First-principles data

TiN (100), bare, Mo(CO)6 adsorbed on a full inhibitor layer of N,N-dimethylaniline (bound by PhNMe2 → C8H10N* + ½ H2; 2.2 per nm²), 1.78 nm² periodic slab model; optB88-vdW//r²SCAN+rVV10 (remark: not checked against measurements); molecular adsorption energy (negative if bound): -0.60 eV
methylated amorphous SiO2 with 2.8 Si-CH3/nm² and 1.4 OH/nm² (model of SiOCH), bis(N,N'-diisopropylacetamidinato)cobalt adsorbed on a full inhibitor layer of (dimethylamino)trimethylsilane (bound by SiMe3(NMe2) + H* → SiC3H9* + C2H7N; 0.7 per nm²), 1.45 nm² periodic slab model; r²SCAN+rVV10 (remark: not checked against measurements; one patch of a glass that a learned potential made; the slab may have a lower form); molecular adsorption energy (negative if bound): -0.83 eV